Crystal & Space group & System & Functional & ¹³C hyperfine A-tensor eigenvalue closest to zero [MHz] & Principal ¹³C hyperfine coupling constant of intermediate magnitude [MHz] & Principal ¹³C hyperfine coupling constant of largest magnitude [MHz] & Core contribution to A_iso(¹³C) [MHz] \\
\hline
C & Fd-3m & Mo on C's site, charge +1, spin 1/2, about C2v symmetry, nucleus: C with 4 C at 1.52 to 1.55 Å, 3.97 Å from the atom with the most spin, mean of 4 alike & HSE06 hybrid DFT & 1.01 & 1.08 & 2.52 & -0.18 \\
4H-SiC & P63mc & Mg on Si's site next to interstitial F, 4H polytype, charge 0, spin 1/2, on the quasi-cubic site of Si, about Cs symmetry, nucleus: C with 3 Si at 1.85 to 1.86 Å and 1 Mg at 2.19 Å, with the most spin & HSE06 hybrid DFT & 0.56 & 0.62 & 174 & -67.0 \\